{"formula": "CuAl2", "sg": "I4/mcm", "case": "P trapped at a vacancy of Al, P next to 2 Cu and 4 Al", "xc": "r²SCAN", "lowest of the three local vibrational mode energies of P (host atoms fixed) [meV]": 26, "P vibrational energy ħω (middle of three modes, frozen host lattice) [meV]": 31, "highest vibrational mode energy ħω of P (host atoms fixed) [meV]": 35}